Task: estimate the PBEsol on r2SCAN geometries result for Ru on Ag's site in Ag [Fm-3m].
Answer: local magnetic moment on Ru 0 Bohr magnetons

Q: What does r²SCAN give for an additional atom of ruthenium in HfB₂ (hafnium diboride) [P6/mmm] (having taken the site of one B, which it pushed off)?
A: The local magnetic moment on Ru is 0 Bohr magnetons, the defect relaxation volume is 29.4 Å³, the minimum Ru-B distance is 2.01 Å and the minimum Ru-Hf distance is 2.60 Å.